DFT results

CNTi2 in I41/amd, chlorine trapped by the titanium vacancy, Cl coordinated by 5 Ti, 4 C and 5 N, host C shifted off its lattice sites | r²SCAN | shortest Cl-Ti distance: 2.37 Å | shortest Cl-C distance: 2.76 Å | shortest Cl-N distance: 2.92 Å | distance of Cl from the nearest ideal C site (a vacated one): 0.27 Å | distance of Cl from the nearest vacated Ti site: 1.9 Å